When the reaction SiH2Cl2(g) → SiHCl2* + H* (dissociative adsorption) at the two atoms of one dimer (bare Si and bare Si) on clean Si0.25Ge0.75(001)-(2×1) surface (2.51 nm² cell) is calculated with RPBE//r²SCAN+rVV10 (remark: r2SCAN+rVV10 missed its lab check on barriers; one random arrangement of the alloy), the E_a (relative to the adsorbed state) is 0.09 eV, the transition-state energy relative to the separated reactants is 0.39 eV, the barrier for the reverse reaction is 1.96 eV and the overall energy barrier (largest rise from any state to a later one) is 0.39 eV.
When an N atom (bonded to 2 C and Si, and to Ga of the surface) of intact adsorbed SiH3(NMe2) on amorphous InGaZnO4 with 6.9 OH per nm² (coverage 0.86 per nm²) is calculated with PBEsol ΔSCF on r²SCAN+rVV10 geometries (remark: not checked against measurements; one small patch, and a learned potential made the glass; the surface is metastable, as it has a lower form; partly dissociated, with a bond stretched by over 18%), the core-level N 1s binding-energy shift (relative to N bonded to 2 C and Si in gaseous SiH3(NMe2)) is -0.77 eV.
We ran optB88-vdW//r²SCAN+rVV10 on tetrakis(dimethylamido)hafnium adsorbed on a full inhibitor layer of N,N-dimethylaniline (bound by PhNMe2 → C8H10N* + ½ H2; 1.9 per nm²) on bare Ru(0001) surface (1.57 nm² cell) (remark: not checked against measurements) and found that its ΔE_ads for the molecularly adsorbed state (negative = stable) is -1.05 eV.
We ran RPBE//rev-vdW-DF2 on Al(acac)I2 adsorbed on Al-terminated θ-CuAl2(001) (acac: acetylacetonate) (remark: the same calculation in rev-vdW-DF2 missed its lab check; an adsorbate has partly split) and found that its E_ad (negative = bound) is -0.49 eV and its E_form (ref. Al(s), CH4(g), H2O(g), HI(g), H2(g)) is 2.03 eV.
We ran rev-vdW-DF2//r²SCAN+rVV10 on Mo(CO)6 adsorbed on a full inhibitor layer of pivalic acid (bound by tBuCOOH + NH2* → C5H9O2* + NH3; 3.4 per nm²) on a-Si3N4 with an areal density of 4.3 per nm² for NH2 and 4.3 per nm² for NH (1.16 nm² cell) (remark: not checked against measurements; one patch of a glass that a learned potential made; the slab has a lower form) and found that its ΔE_ads for the molecularly adsorbed state (negative = stable) is -0.31 eV.
When the gas-phase reaction Sn(NEtMe)4 + H2O → Sn(NEtMe)3(OH) + HNEtMe is calculated with transition-state theory on ωB97M(2)//PBE0-D3(BJ) (remark: not checked against measurements; the reactants first form a complex; the barrier from the reactants' complex may be much higher), the common logarithm of the pseudo-unimolecular rate constant in s⁻¹ at 200 °C with the co-reactant at 100 Pa is 0.9, the common logarithm of the pseudo-unimolecular rate constant in s⁻¹ at 300 °C with the co-reactant at 100 Pa is 1.1 and the common logarithm of the pseudo-unimolecular rate constant in s⁻¹ at 400 °C with the co-reactant at 100 Pa is 1.2.
We ran DFT-r2SCAN on Al-substituted Pbca ZrO2 (6.25% of cation sites) carrying both compensating (1.56%) and uncompensated (1.56%) vacancies on the O sublattice (stress-free, one quasi-random Zr30Al2O62 cell) (remark: not checked against measurements) and found that its energy referenced to the polar Pca21 structure is 21.9 meV per formula unit.
We ran r²SCAN ΔSCF on a Ga atom (neighbours O at 1.89, 1.92 and 1.97 Å; H at 1.55 Å; nearest metal Ga at 3.12 Å; 1.55 Å from the defect) at interstitial H (charge -1; as H on metal; nearest metals Ga at 1.6 Å, Ga at 2.4 Å, Ga at 2.6 Å, Ga at 2.9 Å and Ga at 2.9 Å) in amorphous Ga2O3 (remark: not checked against measurements; a learned potential made the glass; the structure isn't a minimum in HSE06; usually not the lowest form at this charge; without the cell's charged background, about 0.2 eV higher per unit of positive charge) and found that its E_B(Ga 2p) − ⟨E_B(Ga 2p, defect-free film)⟩ is -0.30 eV.
We ran r²SCAN+rVV10 on FE ZrO2(111) (Pca2_1) between (111)-oriented tungsten plates with no voltage across them (6 cation planes thick, bcc W strained to fit the film, abrupt single-domain model, polarization counted from cubic fluorite) (remark: this method missed its lab check; the electrode is strained by up to 7.2%; includes any change in the interface's bonding) and found that its Δφ_Bn on switching P from pointing toward the electrode to pointing away from it is -0.17 eV, its Φ_n(P away from electrode) − Φ_n(P toward electrode), scaled to a thick film is -0.15 eV and its effective screening length λ_eff is -0.021 Å.
We ran PBE0-D3(BJ)/SMD//B3LYP-D4 with no outer waters and a literature proton hydration energy on the aqueous equilibrium [Ce(NH2OH)(H2O)7]³⁺ ⇌ [Ce(NH2O)(H2O)6]²⁺ + H2O + H⁺ (ligand, in any protonation state: hydroxylamine) (remark: the same calculation in ωB97M-V/SMD missed its lab check; the method's mean absolute error on like measurements is 4.1 log units) and found that its dissociation constant (pKa, 25 °C) is 5.7.
We ran RPBE on the coincidence interface of Al(111) with Ti(0001) (matched at 13:12 surface cells, rotated by 16.1°, Ti strained by 0.2% and 0.2%) (remark: the same calculation in r2SCAN missed its lab check; an idealized interface; a lower structure may exist; the misfit has moved into the conductor) and found that its work of adhesion of the interface is 2.78 J/m^2.
We ran RPBE on NiB (Cmcm) (remark: not checked against measurements) and found that its spin-summed Fermi surface area is 27.1 Å⁻², its average Fermi velocity is 5.16 ×10⁵ m/s and its density of states at the Fermi level is 0.294 states/(eV atom).
When aqueous [Ge(H3SiO4)(OH)4]⁻ (trigonal bipyramidal, singlet, ligand bound by 1 O, protonated at O ×3; ligand, in any protonation state: silicate) is calculated with ωB97M-V/SMD//B3LYP-D4 with no outer waters, the highest occupied molecular orbital (HOMO) energy is -10.604 eV, the lowest virtual orbital energy ε_L (possibly a diffuse state) is 0.581 eV, the continuum-model energy of solvation is -293.0 kJ mol⁻¹ and the electric dipole moment μ (centre-of-mass origin) is 7.02 D.
When a surface Mo atom (bonded to O and 10 Mo, and to C of the adsorbate; 1.0 Å below the adsorbate-free surface's top heavy atom) beside intact adsorbed MgCp2 on Mo(110)-(2×1) with 0.5 ML of O in threefold hollow sites (coverage 0.89 per nm²) is calculated with PBEsol ΔSCF on r²SCAN+rVV10 geometries (remark: its lab check passed, but had no case like this; partly dissociated, with a bond stretched by over 18%), the Mo 3d5/2 binding energy (referenced to the Fermi level, calibrated to one measured line) is 228.10 eV and the Mo 3d5/2 CLS relative to the substrate component is 0.20 eV.
We ran DFT-PBEsol on an indium atom occupying a zirconium lattice site (InZr) in rock-salt ZrN (Fm-3m) (remark: not checked against measurements) and found that its trace of the relaxation volume tensor is 2.0 Å3, its rate of change of formation energy with (001) in-plane biaxial tensile strain is -54 meV/% and its slope of defect formation energy vs. axial tensile strain, uniaxial stress in the [100] direction is -23 meV/%.
When an F atom (bonded to Si) of gaseous fluorotrimethylsilane (SiMe3F) (isolated molecule) is calculated with r²SCAN on r²SCAN+rVV10 geometries, the ground-state QTAIM charge of F is -0.86 e and the q_Bader(F) with the core hole (hole charge included) is -0.01 e.
We ran DFT-r2SCAN on a Zn atom (bonded to 4 O at 1.85 to 2.38 Å) in amorphous In-Ga-Zn oxide (In:Ga:Zn = 1:1:2) (defect-free, quenched sample 5) (remark: such values missed their lab check; a learned potential made the glass) and found that its ⁶⁷Zn quadrupole coupling constant (C_Q) is -40.2 MHz and its asymmetry parameter η of the electric field gradient tensor is 0.87.
When the gas-phase abstraction reaction of AlH(CH3)2 with OH to give AlH(CH2)(CH3) and H2O is calculated with ωB97M-V//ωB97X-D3(BJ) (remark: this method missed its lab check on activation energies; the saddle lies below the separated products), the H(TS) − H(separated reactants) at 298 K on the doublet (S = 1/2) surface is -102.5 kJ mol⁻¹.
We ran r²SCAN-D4//PBE0-D3(BJ) on the gas-phase reaction Mg(EtCp)2 + HF → Mg(EtCp)F + EtCpH (remark: not checked against measurements; the saddle lies below the separated products; the reactants first form a complex; the barrier from the reactants' complex may be much higher) and found that its H_TS − ΣH(separated reactants) at 298 K, one step is -49.0 kJ mol⁻¹.
When a free-standing (001) slab of antipolar orthorhombic (Pbca) HfO2 with 6 cation layers (indexed on a 10.0 × 5.2 × 5.0 Å cell, with 5 H2O taken up on each face per 52 Å² cell) is calculated with r²SCAN+rVV10 (remark: not checked against measurements), the cation sublattice layer spacing L1–L2 (L1 at the surface, both faces averaged) is 2.331 Å, the cation sublattice layer spacing L2–L3 (L1 at the surface, both faces averaged) is 2.556 Å and the cation sublattice layer spacing L3–L4 (L1 at the surface, both faces averaged) is 2.531 Å.
When vapor-phase AlH3(CO) splitting into neutral AlH3 and CO fragments is calculated with CCSD(T)//ωB97X-D3(BJ) (remark: not checked against measurements), the bond dissociation energy at 0 K is 0.40 eV.
We ran PBEsol on rescaled r²SCAN geometries on F trapped at a vacancy of W in WN (Pm-3m) (F next to 3 W, host N displaced off the lattice sites) (remark: not checked against measurements; the lowest interstitial has a host atom off its site, which may take a high barrier to reach; in the undisturbed crystal it would dissolve less, bind to vacancies much more strongly and perhaps move faster) and found that its interstitial F–vacancy binding energy without zero-point correction (positive = attractive) is 3.48 eV and its F–vacancy binding energy (relative to interstitial F, positive for attraction, with r2SCAN ZPE correction) is 3.48 eV.
When the reaction O-Sn(NMe2)3* + H → O-Sn(NMe2)2* + HNMe2 (ligand's removal by a hydrogen atom; following O-H* + Sn(NMe2)4 → O-Sn(NMe2)3* + HNMe2; the grafted Sn is bonded to one O of the surface) on alpha-cristobalite SiO2 (101) surface, single silanol coverage 4.9 /nm² (1.63 nm² cell) is calculated with transition-state theory on rev-vdW-DF2//r²SCAN+rVV10 (remark: not checked against measurements; a barrierless path may exist; a lower path may exist; the surface has already gained unpaired spins), the log10 of the surface reaction rate constant in s⁻¹, starting from the adsorbed state, at 100 °C is 4.2, the log10 of the surface reaction rate constant in s⁻¹, starting from the adsorbed state, at 200 °C is 6.1, the log10 of the surface reaction rate constant in s⁻¹, starting from the adsorbed state, at 300 °C is 7.3 and the log10 of the surface reaction rate constant in s⁻¹, starting from the adsorbed state, at 400 °C is 8.2.
When one Kr atom in Si28B6P4O75 model of BPSG with three B and two P for every 14 Si (at one cell's bottleneck, in a ring of 5 Si, 1 B, 1 P and 7 O atoms, centred 2.05 Å from the nearest atom of the undisturbed glass, closest contact Kr to O 2.66 Å, at the transition state) is calculated with r²SCAN+rVV10 (remark: the glass is a bond-switching model), the Bader charge on Kr is 0.02 e, the maximum host-atom displacement is 0.62 Å and the deformation energy of the glass is 0.64 eV.